DFT results

| formula | space group | system | theory | result |
|---|---|---|---|---|
| Mg4Zn2As2Te3 | R-3m | - | G0W0@r²SCAN (with r²SCAN's spin-orbit coupling added) | calculated minimum direct band gap (G0W0+SOC) 1.69 eV; smallest vertical gap minus band gap by single-shot GW including spin-orbit effects 0.35 eV |
| Ni2 W1 | Immm | non-spin-polarized | r²SCAN | volume per atom 12.1 Å³ per atom |
| Y4Pt2N | Fd-3m | interstitial He | PBEsol | single-atom helium binding energy in the host -1.80 eV; ΔV_rel(He_i) 6.8 Å3; change in total magnetic moment of the cell on adding one He atom 0.00 μ_B |
| ScNb2Tc2 | I4/mmm | (001) surface | r²SCAN | surface energy σ 2.08 J/m² |
| Cd5 In9 Ni21 Sb7 | P-6 | - | r²SCAN | volume per atom 17.0 Å³ per atom |
| O20 Si1 V7 | P-1 | (010) surface, on: anion | r²SCAN+U | H adsorption energy at an anion site -2.74 eV |
| MnGaO3 | P-1 | (001) surface, slab: large | the study of adsorption in HSE06+D4 (starting from r²SCAN's structures) | HSE06-D4 adsorption energy of OH 1.37 eV |
| Gd1 La1 | P6_3/mmc | (20-21) surface | r²SCAN | surface energy σ 0.83 J/m² |
| Ag1 Cs1 K1 Nb1 S4 | C2/c | (010) surface, against: InP | r²SCAN+rVV10 | ionisation potential from a semi-local functional 4.63 eV; χ (semilocal DFT) 2.16 eV |
| Al1 Cd1 Ga1 Ge1 P4 | I-4 | - | r²SCAN | volume per atom 21.4 Å³ per atom |
| Ge2SiO6 | P42/mnm | - | DD-r²SCANH with spin-orbit coupling | bandgap difference (lowest direct − fundamental, DD-r2SCANH) 0.00 eV |
| GdPaO4 | P4/mmm | - | HSE06 | calculated min. direct gap 4.17 eV |